DFT results

scandium aluminum nitride (ScAl7N8) (#8), Mo substituting for Al (Mo_{Al}), chemically ordered alloy, 2a site, 4 N neighbors, mean bond length 1.91 Å by DD-RSH-CAM => distance from the Mo atom to its nearest neighbour, N (charge +3) 1.83 Å, displacement of the Mo atom from the lattice site (charge +3) 0.03 Å, distance from the Mo atom to its nearest neighbour, N (charge +2) 1.89 Å, displacement of the Mo atom from the lattice site (charge +2) 0.12 Å, distance from the Mo atom to its nearest neighbour, N (charge +1) 1.94 Å, displacement of the Mo atom from the lattice site (charge +1) 0.26 Å
wurtzite GaN, Mo substituting for Ga (Mo_{Ga}) by HSE06 => distance from the Mo atom to its nearest neighbour, N (charge +3) 1.85 Å, displacement of the Mo atom from the lattice site (charge +3) 0.03 Å, distance from the Mo atom to its nearest neighbour, N (charge +2) 1.90 Å, displacement of the Mo atom from the lattice site (charge +2) 0.06 Å, distance from the Mo atom to its nearest neighbour, N (charge +1) 1.95 Å, displacement of the Mo atom from the lattice site (charge +1) 0.08 Å